Computed values

Compound & Space group & System & Theory & Remark & Result \\
\hline
rhombohedral intermetallic Y₃Ag₂Al₇ & R3̄m & Sn in dilute solid solution & r²SCAN & it replaces Al & enthalpy of dissolution per solute atom at saturation 0.42 eV; volume change of the host lattice 7.3 Å³ per solute atom \\
cubic intermetallic Rh₂CuGa(110) & Fm3̄m & Rh₂CuGa-terminated, with Rh₂CuGa beneath & r²SCAN & - & workfunction 4.9 eV \\
cubic yttrium gold antimonide Y₃Au₃Sb₄(110) & I4̄3d & terminated by a half-occupied layer of Sb, with YAu beneath, from the bulk band edges & r²SCAN & - & conduction band minimum below the vacuum level 4.2 eV \\
orthorhombic K₂PO₃F(001) & Pnma & terminated by O (out of OF), with F (out of OF), K, P, 2 O, K, K, 2 O, P, K, OF, OF and K beneath, from the bulk band edges & r²SCAN & - & conduction band minimum below the vacuum level 1.0 eV \\
4H-SiC & P63mc & O on C's site & HSE06 & shallow levels aren't counted & highest stable charge state q_max 2 e; lowest stable q 0 e \\
monoclinic Sb₂Se₃ & C2/m & V_Sb⁰, 4i, frac. coords. 0.11 0 0.45, μ_Sb at the Sb-rich limit & r2SCAN+rVV10 & - & defect formation energy without geometry optimisation 2.80 eV \\
Fe₂Mn₀.₂₅V₀.₇₅Al & Fm3̄m & chemically disordered alloy & HSE06 & HSE06's gap comes out narrower than the semilocal one, so one of them is wrong & computed band-gap energy 0.1 eV \\
monoclinic Mg₂TeSe(010) & Cm & Mg₂TeSe-terminated, with Mg₂TeSe beneath, from the bulk band edges & HSE06 & - & ionization energy 6.3 eV \\